Relaxed structures from a DFT study of gaseous PtMe2(PMe3); name: dimethyl(trimethylphosphine)platinum

They can include metastable forms and fragments. An ion may have rearranged or come apart. Learned potentials proposed many of the starting structures.

The neutral form of PtMe2(PMe3) (5 C, 15 H, 1 P and 1 Pt atoms, singlet), relaxed in ωB97X-D3(BJ):
22
pbc="F F F"
Pt -0.447 -1.283 -0.538
C 1.007 -0.698 -1.789
H 1.28 -1.509 -2.478
H 1.903 -0.393 -1.223
H 0.636 0.16 -2.375
C -0.731 -3.007 -1.624
H -1.564 -3.579 -1.165
H 0.155 -3.667 -1.624
H -1.008 -2.817 -2.676
C -1.428 0.849 2.042
P -0.189 0.601 0.726
C 1.381 0.739 1.638
C -0.254 2.182 -0.176
H -1.237 1.771 2.612
H -2.43 0.903 1.593
H -1.405 -0.009 2.731
H 1.441 1.678 2.211
H 2.217 0.697 0.925
H 1.477 -0.116 2.323
H 0.535 2.191 -0.942
H -0.115 3.042 0.497
H -1.225 2.267 -0.685

The cation of PtMe2(PMe3) (5 C, 15 H, 1 P and 1 Pt atoms, charge +1, doublet), relaxed in ωB97X-D3(BJ):
22
pbc="F F F"
Pt 0.237 -1.431 -0.391
C 1.138 -0.564 -1.953
H 1.489 -1.378 -2.605
H 1.994 0.025 -1.59
H 0.42 0.071 -2.49
C -1.014 -2.598 -1.523
H -1.78 -3.003 -0.84
H -0.359 -3.408 -1.894
H -1.476 -2.054 -2.356
C -1.055 0.225 2.215
P 0.052 0.504 0.818
C 1.599 1.148 1.492
C -0.674 1.823 -0.169
H -1.19 1.162 2.777
H -2.035 -0.118 1.853
H -0.632 -0.536 2.886
H 1.402 2.072 2.058
H 2.299 1.37 0.674
H 2.056 0.403 2.159
H 0.003 2.087 -0.994
H -0.84 2.711 0.459
H -1.633 1.487 -0.587

The anion of PtMe2(PMe3) (5 C, 15 H, 1 P and 1 Pt atoms, charge -1, doublet), relaxed in ωB97X-D3(BJ):
22
pbc="F F F"
Pt -0.472 -1.265 -0.509
C 1.075 -0.641 -1.854
H 1.56 -1.528 -2.302
H 1.871 -0.01 -1.408
H 0.611 -0.06 -2.677
C -0.762 -3.034 -1.629
H -1.639 -3.641 -1.332
H 0.131 -3.686 -1.538
H -0.874 -2.8 -2.708
C -1.422 0.939 2.116
P -0.262 0.519 0.747
C 1.331 0.68 1.651
C -0.274 2.126 -0.148
H -1.157 1.883 2.626
H -2.439 1.015 1.701
H -1.42 0.112 2.842
H 1.417 1.636 2.195
H 2.151 0.592 0.923
H 1.418 -0.157 2.36
H 0.487 2.084 -0.941
H -0.077 2.987 0.514
H -1.255 2.251 -0.63

The neutral form of PtMe(PMe3) (4 C, 12 H, 1 P and 1 Pt atoms, doublet), relaxed in ωB97X-D3(BJ):
18
pbc="F F F"
Pt 1.529 0.455 -0.686
C 3.342 0.996 -1.495
H 3.425 2.094 -1.608
H 4.185 0.665 -0.86
H 3.488 0.55 -2.497
C -1.552 1.224 0.774
P -0.484 -0.145 0.216
C -0.416 -1.205 1.698
C -1.604 -1.083 -0.874
H -2.501 0.856 1.194
H -1.764 1.887 -0.077
H -1.019 1.81 1.538
H 0.116 -2.136 1.453
H 0.15 -0.688 2.487
H -1.422 -1.449 2.072
H -1.105 -2.01 -1.194
H -1.819 -0.486 -1.773
H -2.55 -1.334 -0.37

The cation of PtMe(PMe3) (4 C, 12 H, 1 P and 1 Pt atoms, charge +1, singlet), relaxed in ωB97X-D3(BJ):
18
pbc="F F F"
Pt -1.672 -1.237 0.093
C -2.114 -0.056 1.624
H -3.142 -0.378 1.881
H -2.122 1.01 1.355
H -1.439 -0.245 2.472
C -0.048 1.443 -0.993
P 0.194 -0.232 -0.385
C 1.021 -1.16 -1.691
C 1.328 -0.134 1.006
H -0.705 1.429 -1.873
H 0.926 1.877 -1.267
H -0.51 2.062 -0.212
H 1.252 -2.177 -1.345
H 1.961 -0.651 -1.959
H 0.381 -1.213 -2.583
H 2.271 0.328 0.677
H 1.529 -1.142 1.396
H 0.887 0.478 1.805

The anion of PtMe(PMe3) (4 C, 12 H, 1 P and 1 Pt atoms, charge -1, singlet), relaxed in ωB97X-D3(BJ):
18
pbc="F F F"
Pt 1.493 0.437 -0.662
C 3.359 0.985 -1.49
H 3.495 2.087 -1.519
H 4.211 0.573 -0.908
H 3.477 0.62 -2.532
C -1.552 1.207 0.757
P -0.4 -0.118 0.178
C -0.44 -1.183 1.688
C -1.597 -1.076 -0.854
H -2.495 0.807 1.17
H -1.774 1.873 -0.09
H -1.039 1.805 1.526
H 0.086 -2.124 1.466
H 0.115 -0.673 2.491
H -1.466 -1.405 2.032
H -1.115 -2.014 -1.169
H -1.822 -0.495 -1.761
H -2.537 -1.306 -0.321
